When thermal ALD of Rh on Rh(111) from Rh(acac)(cod), then NH3, then H2 (doses: 10 Pa for 2 s then 100 Pa for 10 s then 100 Pa for 10 s, with 5 s purges, acac: acetylacetonate, cod: 1,5-cyclooctadiene) is calculated with a mean-field microkinetic model on r²SCAN+rVV10//rev-vdW-DF2 (worse than guessing on published processes) (remark: this model missed its lab check; the model has no sink for the precursor's carbon, so any that stays limits growth; the slab's lower magnetic state isn't used; self-limited growth), the net Rh growth per cycle (300 °C) is 0.19 atoms/nm² and the net Rh growth per cycle (400 °C) is 1.7 atoms/nm².